| compound | system | functional | effective coordination number (ECN) of Nb | mean bond length around Nb [Å] | effective coordination number (ECN) of Hf | mean bond length around Hf [Å] | effective coordination number (ECN) of Mg | mean bond length around Mg [Å] |
|---|---|---|---|---|---|---|---|---|
| polar orthorhombic (Pca21) HfO2 with Mg on 6.25% of the cation sites and Nb on 12.5% of the cation sites | stress-free, one quasi-random Hf26Nb4Mg2O64 cell | r²SCAN+rVV10 | 6.4 | 2.038 | 6.7 | 2.125 | 6.2 | 2.144 |
| polar o-HfO2 co-doped on the cation sublattice with Mg (3.12%) and Nb (6.25%) | stress-free, one quasi-random Hf29Nb2MgO64 cell | r²SCAN+rVV10 | 6.6 | 2.046 | 6.7 | 2.128 | 6.3 | 2.156 |